{"compound": "In2Al2GaN4As", "space_group": "Imm2", "method": "HSE06", "theoretical band gap [eV]": 0.00}
{"compound": "ordered Hf0.5Ti0.5Se1.5S0.5", "space_group": "C2", "method": "HSE06", "theoretical band gap [eV]": 0.69}
{"compound": "O6 Pb1 S1 Sr1", "space_group": "P312", "method": "HSE06", "theoretical band gap [eV]": 3.22}
{"compound": "As1 Ba2 Br2 Sb1 Sr2", "space_group": "P2/m", "method": "r2SCAN+D3(BJ)-ATM", "theoretical band gap [eV]": 1.17}
{"compound": "Ag1 Sr2 Zn1", "space_group": "Amm2", "method": "PBEsol", "theoretical band gap [eV]": 0.00}
{"compound": "Ge1 Nb1 Si1 W1", "space_group": "Pmm2", "method": "HSE06", "theoretical band gap [eV]": 0.00}
{"compound": "Al3 Ga4 N3 Sb4", "space_group": "R3m", "method": "HSEsol", "theoretical band gap [eV]": 0.00}
{"compound": "ordered BaS0.25Se0.75", "space_group": "Pmmm", "method": "LDA", "theoretical band gap [eV]": 1.86}
{"compound": "Co1 Sn2", "space_group": "I4/mcm", "system": "+2.4% uniaxial strain along [100]", "method": "TM", "theoretical band gap [eV]": 0.00}
{"compound": "ordered AgSe0.25S0.75", "space_group": "Pm", "method": "r2SCAN-L", "theoretical band gap [eV]": 0.00}
{"compound": "NaAuSe", "space_group": "F-43m", "system": "on the lattice of NaAgSe", "method": "PBEsol", "theoretical band gap [eV]": 0.00}
{"compound": "ordered MgS0.6Se0.4", "space_group": "Cm", "system": "-2.4% biaxial strain in the (001) plane", "method": "DD-PBE0", "theoretical band gap [eV]": 4.51}